rhombohedral Al$_{4}$C$_{3}$ (R-3m, rhombohedral) | r²SCAN+rVV10 | net magnetic moment 0.00 μB/atom
Cr$_{3}$O$_{5}$ (C2/c, monoclinic) | r²SCAN+U | net magnetic moment 1.00 μB/atom
clinopyroxene NaGe$_{2}$VO$_{6}$ | r²SCAN+U | net magnetic moment 0.00 μB/atom
Ba$_{3}$P$_{14}$ (P-3, trigonal) | r²SCAN+rVV10 | net magnetic moment 0.00 μB/atom
TeI2 (C2/m) | r²SCAN+rVV10 | net magnetic moment 0.00 μB/atom
NbMnB (P-62m, hexagonal) | DFT (r2SCAN) | net magnetic moment 0.00 μB/atom
TlNb$_{6}$Te$_{3}$S$_{5}$ (P-6, hexagonal) | DFT (r2SCAN) | net magnetic moment 0.00 μB/atom
RaIn$_{2}$Po$_{4}$ (I422, tetragonal) | DFT (r2SCAN) | net magnetic moment 0.00 μB/atom
NiMoN2 (P63/mmc) | DFT (r2SCAN) | net magnetic moment 0.00 μB/atom
LiFeF$_{4}$ (C2, monoclinic) | r²SCAN+U | net magnetic moment 0.00 μB/atom
Li$_{7}$Mn$_{3}$O$_{3}$F$_{7}$ (P4/mmm, tetragonal) | r²SCAN+U (remark: the magnetic order is undecided) | net magnetic moment 0.00 μB/atom
Cs$_{3}$(TeO$_{3}$)I (R3m, rhombohedral) | DFT (r2SCAN) | net magnetic moment 0.00 μB/atom
C$_{3}$Bi (R-3m, rhombohedral) | r²SCAN+rVV10 | net magnetic moment 0.00 μB/atom
VSe (P4/nmm, tetragonal) | r²SCAN+rVV10 | net magnetic moment 0.00 μB/atom
AuIrTeBr$_{2}$ (P2$_{1}$/m, monoclinic) | r²SCAN+rVV10 | net magnetic moment 0.00 μB/atom
CsKAuSn (I-42m, tetragonal) | DFT (r2SCAN) | net magnetic moment 0.00 μB/atom
CaMgTe$_{2}$ (I-42d, tetragonal) | HSEsol | net magnetic moment 0.00 μB/atom
CaIr$_{3}$Ga$_{2}$ (P6/mmm, hexagonal) | DFT (r2SCAN) | net magnetic moment 0.00 μB/atom
La$_{3}$SbTe$_{3}$ (R3c, rhombohedral) | r²SCAN+rVV10 | net magnetic moment 0.00 μB/atom
SrY$_{2}$Sc$_{2}$O$_{7}$ (I4/mmm, tetragonal) | DFT (r2SCAN) | net magnetic moment 0.00 μB/atom
Lu$_{4}$B$_{2}$O$_{9}$ (P1, triclinic) | PBE0 | net magnetic moment 0.00 μB/atom
Mn$_{2}$SnO$_{4}$ (Cmmm, orthorhombic) | r²SCAN+U | net magnetic moment 0.00 μB/atom; vs expt.: Mn2SnO4 (spinel, Fd-3m): saturation moment per atom 0.05 μB (0 K)
LaNi2Ge2 (I4/mmm) | DFT (r2SCAN) | net magnetic moment 0.00 μB/atom
K$_{2}$CoH$_{7}$ (Imm2, orthorhombic) | DFT (r2SCAN) | net magnetic moment 0.00 μB/atom
LuAl$_{3}$Se$_{6}$ (P-31m, trigonal) | r²SCAN+rVV10 | net magnetic moment 0.00 μB/atom
Pb$_{3}$IF$_{5}$ (P4/n, tetragonal) | DFT-PBE | net magnetic moment 0.00 μB/atom
SrMgFeH$_{5}$ (I4/mmm, tetragonal) | DFT (r2SCAN) | net magnetic moment 0.00 μB/atom
ordered AuI$_{0.5}$Br$_{0.5}$ (P4$_{2}$cm, tetragonal) | r²SCAN+rVV10 | net magnetic moment 0.00 μB/atom
Na$_{2}$UTcO$_{6}$ (P2$_{1}$/c, monoclinic) | r²SCAN+U | net magnetic moment 0.00 μB/atom
PdIn$_{4}$Br$_{4}$ (P-43m, cubic) | optB86b-vdW | net magnetic moment 0.00 μB/atom
SnNb2O6 (C2/c) | r²SCAN+rVV10 | net magnetic moment 0.00 μB/atom
AlWO$_{4}$ (C2/m, monoclinic) | DFT (r2SCAN) | net magnetic moment 0.00 μB/atom